Crystal, Case, Method, Remark, Maximum stable charge state [e], q_min (lowest stable charge state) [e]
luzonite-type Ga3AlAs4, "N_{i}, alloy with an ordered atomic arrangement", DD-RSH-CAM, a lower state may be missing; this method missed its lab check, 1, -1